Computed values

orthorhombic Sn2GeSiO8 in Cmm2 by GGA-PBE (remark: doubtful: it includes the strain energy of another functional's geometry) => formation energy per atom -1.79 eV atom⁻¹
orthorhombic tantalum tungsten oxide TaWO5 in Amm2 by GGA-PBEsol => average volume per atom 13.5 Å3/atom